Simulation summary

amorphous In-Ga-O with In:Ga = 1:1, 36 In atoms, sample 5, generated by quenching, no defect introduced by r2SCAN (remark: such values missed their lab check, which had only other elements; a learned potential made the glass) -> mean size of the quadrupole coupling C_Q of ¹¹⁵In (over all) 193 MHz, mean size of the quadrupole coupling C_Q of ¹¹⁵In (over the 20 bonded to 5 O) 193 MHz, mean size of the quadrupole coupling C_Q of ¹¹⁵In (over the 15 bonded to 6 O) 191 MHz
amorphous-phase In2O3, 72 In atoms, sample 6, generated by quenching, no defect introduced by HSE06 on r²SCAN geometries (remark: such values missed their lab check, which had only other elements; a learned potential made the glass) -> mean size of the quadrupole coupling C_Q of ¹¹⁵In (over all) 201 MHz, mean size of the quadrupole coupling C_Q of ¹¹⁵In (over the 3 bonded to 4 O) 243 MHz, mean size of the quadrupole coupling C_Q of ¹¹⁵In (over the 25 bonded to 5 O) 217 MHz, mean size of the quadrupole coupling C_Q of ¹¹⁵In (over the 43 bonded to 6 O) 190 MHz